DFT results

According to DFT-r2SCAN, Pd<sub>4</sub>Au<sub>3</sub> (space group Immm) (species: F2) has a negative of the reaction energy for F<sub>2</sub> uptake of 4.24 eV per molecule and a relative mass taken up as F<sub>2</sub> in the first step of 3.7 %.